r2SCAN+rVV10 predicts that a free-standing (001) film of 4 cation layers cut from polar orthorhombic (Pca21) Hf0.5Zr0.5O2 (polar axis c, Hf and Zr in alternate planes, 1×2 cell, with 1 × (O²⁻ added on the positive face and O²⁻ taken off on the negative face) per 53 Å² cell) (remark: not checked against measurements; it may have no barrier to the lower form; only metastable) has a mean bond length of O bound to 2 cations (at the polarization's negative face) of 2.00 Å, a mean Bader charge of O bound to 2 cations (at the polarization's negative face) of -1.23 e, a mean bond length of O bound to 3 cations (at the polarization's negative face) of 2.16 Å, a mean Bader charge of O bound to 3 cations (at the polarization's negative face) of -1.33 e, a mean bond length of O bound to 4 cations (at the polarization's negative face) of 2.20 Å and a mean Bader charge of O bound to 4 cations (at the polarization's negative face) of -1.37 e. r2SCAN+rVV10 gives a freestanding (111)-oriented ZrO2 thin film 5 cation layers thick, cut from the ferroelectric orthorhombic Pca2_1 phase (polar axis c, with 1 × (F⁻ added on the positive face and H⁺ added on the negative face) per 46 Å² cell) (remark: not checked against measurements) a mean bond length of O bound to 2 cations (at the polarization's negative face) of 2.01 Å, a mean Bader charge of O bound to 2 cations (at the polarization's negative face) of -1.28 e, a mean bond length of O bound to 3 cations (at the polarization's negative face) of 2.16 Å, a mean Bader charge of O bound to 3 cations (at the polarization's negative face) of -1.34 e, a mean bond length of O bound to 4 cations (at the polarization's negative face) of 2.19 Å and a mean Bader charge of O bound to 4 cations (at the polarization's negative face) of -1.34 e. r2SCAN+rVV10 predicts that a freestanding (111)-oriented nonpolar Pbcn HfO2 thin film with a thickness of 5 cation layers (indexed on a 4.9 × 5.7 × 5.2 Å cell, at +3% biaxial strain, bare) (remark: not checked against measurements) has a mean bond length of O bound to 2 cations (at the surface) of 1.98 Å, a mean Bader charge of O bound to 2 cations (at the surface) of -1.25 e, a mean bond length of O bound to 3 cations (at the surface) of 2.15 Å and a mean Bader charge of O bound to 3 cations (at the surface) of -1.36 e. r2SCAN+rVV10 predicts that an unsupported (100) slab of rutile GeO2 (space group P42/mnm) containing 2 cation layers (bare) (remark: not checked against measurements; the film left that phase as it relaxed, and what it became depends on the search) has a mean bond length of O bound to 2 cations (at the surface) of 1.76 Å and a mean Bader charge of O bound to 2 cations (at the surface) of -1.23 e.